According to DFT (r2SCAN), Al substituting for Sc at the Σ5 (310)[001] symmetric tilt grain boundary in L12 Al3Sc (substituting on the most compressed Sc site, one antisite atom per 1.06 nm²) (remark: not checked against measurements) has an E_seg vs. substitutional solute in bulk Al₃Sc (E_seg < 0: segregation favored) of -0.12 eV.